[r²SCAN] Al2MnWO8 (Cmmm), (010) facet, 9.7 Å thick: net magnetization = 0.2 μB per atom
[HLE17] Mg4Ag5Bi (P4/mmm), (110) facet, 4.8 Å thick: workfunction = 4.3 eV
[PET-OMat-S (machine-learned potential)] Cd5ZnS5Te (Cm), neutral S vacancy (site 3 of 5), 36-atom cell, from the pure elements: defect formation enthalpy ΔHf = 2.8 eV
[HSE] Ga8As3Sb5 (P1), neutral gallium monovacancy (V_Ga) (site 6 of 8), simulation box of 32 atoms: density of states N(E) averaged over approximately EF ± 0.4 eV = 0.191 states/eV per atom
[r²SCAN+rVV10] CdZnGeO4 (Cm), neutral germanium monovacancy (V_Ge) (6-fold site), 28-atom supercell, referenced to the pure elements: defect formation enthalpy ΔHf = 10.6 eV
[rVV10] Hf3Ta2S5Se5 (P3m1), iodine-for-sulfur substitution (I_S) (site 1 of 5), substitution level 1/15: density of states N(E) averaged over approximately EF ± 0.4 eV = 0.342 states/eV per atom
[GGA-PBEsol] TiPdSi2 (P4/mmm): heat of formation = -0.6 eV per atom
[r²SCAN] LaY2Al9 (C2/m), neutral yttrium-on-aluminum antisite (Y_Al) (site 1 of 3), 36-atom supercell, referenced to the pure elements: defect formation enthalpy ΔHf = 1.9 eV
[r²SCAN] δ-Al3Ni2, palladium-for-aluminum substitution (Pd_Al) (6-fold site), substitution level 1/18: density of states N(E) averaged over approximately EF ± 0.4 eV = 0.356 states/eV per atom
[vdW-DF2] ScRh3B4 (P63/m): density of states N(E) averaged over approximately EF ± 0.4 eV = 0.193 states/eV per atom
[r²SCAN+rVV10] Ge6SSeTe4 (P3m1): lattice parameter along the a axis = 4.067 angstrom, unit-cell edge length c = 21.29 angstrom
[HSE] La6Ir2CoAu (R3), silver-for-iridium substitution (Ag_Ir) (next to 1 Au and 6 La), substitution level 1/6: energy of substitution = 1.6 eV
[r²SCAN] Mg6ZnGa (I4/mmm), thallium-for-gallium substitution (Tl_Ga), substitution level 1/5: change in cell volume per atom = 1.348 %
[r²SCAN] In3Ga5P8 (Amm2), neutral phosphorus monovacancy (V_P) (site 2 of 5), simulation box of 32 atoms: computed largest spacing between adjacent energy levels near the Fermi level = 0.494 eV, computed HOMO-LUMO gap = 0.000 eV
[DFT-LDA] PbCd3S3Se (Cm), neutral lead monovacancy (V_Pb) (next to 2 S and 2 Se), 32-atom supercell, referenced to the pure elements (remark: doubtful: it includes the strain energy of another functional's geometry): defect formation enthalpy ΔHf = 2.0 eV
[r²SCAN] V4Cr3Ga (P4/mmm), neutral chromium-on-gallium antisite (Cr_Ga), 32-atom supercell, referenced to the pure elements: defect formation enthalpy ΔHf = 0.8 eV
[HSE] Mg2NbN3 (C2/c): hole conductivity effective mass (directional harmonic mean) = 0.628 m_e
[BEEF-vdW] Ti2Cu3Al (Cmmm), (100) surface, 6.2 Å film: density of states N(E) averaged over approximately EF ± 0.2 eV = 0.883 states/eV per atom, electron spin polarization in an energy window around EF = 22.99 %, largest single-site spin moment (m_max) = 0.812 μ_B
[HSE] U3Si (I4/mcm): density of states N(E) averaged over approximately EF ± 0.2 eV = 1.034 states/eV per atom
[r²SCAN+D3(BJ)] InAl3As3Sb (Cm), (010) surface, 6.3 Å film: computed minimum direct band gap = 0.650 eV
[r²SCAN+SOC] Y3IrPd2Al3 (P-62m), (10-10) facet, 18.1 Å thick: workfunction = 3.0 eV
[vdW-DF-cx] Pd5Si (Cmcm), neutral palladium monovacancy (V_Pd) (next to 11 Pd and 1 Si), 36-atom host supercell, Si-rich regime (remark: doubtful: it includes the strain energy of another functional's geometry): defect formation enthalpy ΔHf = 0.9 eV
[HSE] TiTa5NiPt (Pmm2): computed band gap = 0.0 eV
[HSE] SrV2O6 (C2/c), (001) facet, 5.6 Å thick: computed minimum direct band gap = 4.303 eV
[MEAM (force field)] Fe5Al6 (Immm), (001) facet, 17.7 Å thick: γ_surf = 1.6 J m⁻²
[HSE] YTe2 (P4/nmm) (remark: doubtful: it includes the strain energy of another functional's geometry): heat of formation = -1.4 eV per atom
[r²SCAN] Ti2RhPtGa2 (P-6m2), neutral titanium monovacancy (V_Ti), simulation box of 36 atoms: mean outward displacement of first-shell atoms from the defect site = -0.039 angstrom, maximum host-atom displacement = 0.200 angstrom
[AM05] W2RhAl5 (P4/mmm), neutral aluminum-on-rhodium antisite (Al_Rh), 32-atom supercell, referenced to the pure elements (remark: doubtful: it includes the strain energy of another functional's geometry): defect formation enthalpy ΔHf = -0.8 eV
[r²SCAN] Ir2Ni (I4/mmm), (001) facet, 21.6 Å thick: γ_surf = 3.2 J m⁻²
[HSE] Ga4P3Sb (I-42m), silicon-for-phosphorus substitution (Si_P) (site 2 of 2), substitution level 1/12 (remark: doubtful): net spin magnetic moment per cell = 1 μ_B
[GGA-PBEsol] Sc3In3Al2N8 (P3m1), neutral scandium-on-aluminum antisite (Sc_Al) (site 1 of 2), 32-atom supercell, referenced to the pure elements: defect formation enthalpy ΔHf = -0.6 eV
[r²SCAN] CaMgAu2 (R-3m), (10-10) facet, 9.4 Å thick: γ_surf = 0.9 J m⁻²